{"compound": "Sr2AuAl7", "space_group": "P4mm", "system": "Ga dopant on an Al site (site 1 of 5), 1 in every 28 substituted", "method": "r2SCAN+rVV10", "mean density of states in a window of roughly ±0.4 eV centred on EF [states/eV per atom]": 0.275}